rev-vdW-DF2 run on α-cristobalite SiO2(101) with 4.9 single silanols per nm², band of the Si-O stretch of OH bonded to Si (mixed with the bend of OH bonded to Si; motion of the slab's own bonds; the lower in wavenumber of 2 such; 2 modes per cell) at the reacting site before the step O-MoCl4* + BEt3 → O-MoEtCl3* + BEt2Cl (earlier: MoCl5 binds at O-H and loses Cl as HCl), 1.6 nm² cell finished: ⟨d⟩ of the stretching bonds = 1.640 angstrom